Computed values

Within DFT-r2SCAN, ordered InP0.375As0.625 [Pm] (ordered Pm structure with 33% unlike-atom pairs) is found to have a volume of 27 Å³ per atom.